Calculated properties

| compound | space group | system | theory | result |
|---|---|---|---|---|
| TaNbZn4Tl2 | P4/mmm | ε_biax = -0.5% in the (110) plane | DFT-PBEsol | DOS within ~0.4 eV of E_F 0.310 states/eV per atom; E(ε) − E(0) 0.753 meV atom⁻¹; average in-plane stress (σ_xx + σ_yy)/2 (tensile > 0) -1.229 GPa |
| Fe2InSi | P4/mmm | - | MACE-MPA-0 (machine-learned potential) | C44 66.34 GPa; Poisson's ratio (Voigt–Reuss–Hill average) 0.280; longitudinal sound speed in the polycrystalline material 4.614 km/s; polycrystalline transverse sound velocity 2.550 km/s; Debye temperature from elastic constants 354.7 K |
| Ti2RuNi2Si5 | I4mm | I4mm order with 69% unlike pairs | DFT-PBEsol | cell volume per atom 12.6 Å^3/atom |
| NaHO | P4/nmm | - | rev-vdW-DF2 | theoretical band gap 3.24 eV |
| WCu | Pmma | - | hybrid DFT (HSE06) | DOS within ~0.2 eV of E_F 0.455 states/eV per atom; ⟨v_F⟩ 5.641 10⁵ m/s |
| BaSBr | Immm | - | DFT (r2SCAN) | cell volume per atom 35.5 Å^3/atom |
| Pb3CdSe4 | R-3m | - | PET-OMAD-S (machine-learned potential) | cell volume per atom 26.8 Å^3/atom |
| LaY3Zn3Ga | R-3m | R-3m order with 25% unlike pairs | SevenNet-0 (machine-learned potential) | ΔE relative to the R3m ordered structure (50% unlike pairs) 1.900 meV atom⁻¹ |
| CaAgTe2 | P4/mmm | - | hybrid DFT (HSE06) | DOS within ~0.2 eV of E_F 0.374 states/eV per atom; ⟨v_F⟩ 7.217 10⁵ m/s |
| nitrogen (N) | R-3c | pressurized to 2 GPa | PET-MAD-S 1.6+D3(BJ) (machine-learned potential) | cell volume per atom 16.3 Å^3/atom |
| W2CoRh | P1 | - | DFT-PBEsol | DOS within ~0.4 eV of E_F 0.844 states/eV per atom |
| ScPtCuIn | F-43m | - | vdW-DF3-opt1 | DOS within ~0.2 eV of E_F 0.531 states/eV per atom; ⟨v_F⟩ 5.627 10⁵ m/s |
| delafossite copper indium oxide | - | - | DFT-PBEsol | minimum optical phonon frequency ω_min at the Γ point (imaginary modes negative) 123.5 1/cm |
| In3GaTe2Se2 | R3m | ε_biax = -2.4% in the (0001) plane | rev-vdW-DF2 | cell volume per atom 30.6 Å^3/atom |
| Al2SbP | I-42d | pressurized to 2 GPa | hybrid DFT (HSE06) | cell volume per atom 25.0 Å^3/atom |
| rubidium dibromoiodide (RbIBr2) | R-3m | - | DFT-PBEsol | minimum optical phonon frequency ω_min at the Γ point (imaginary modes negative) 45.17 1/cm; average high-frequency dielectric constant 2.840; direction-averaged n(0) 1.685; linear birefringence (e-ray index minus o-ray index) 0.595 |